formula  space group  method  surface energy σ [J/m²]
HfGe<sub>7</sub>O<sub>16</sub> (111)  P2  r2SCAN meta-GGA  0.9